Crystal & Symmetry & System & Theory & Surface energy γ [J/m²] \\
\hline
Co$_{4}$NiAl$_{3}$ & R3m & (11$\bar{2}$0) facet, 6.5 Å thick film & DFT (PBEsol) & 1.95 \\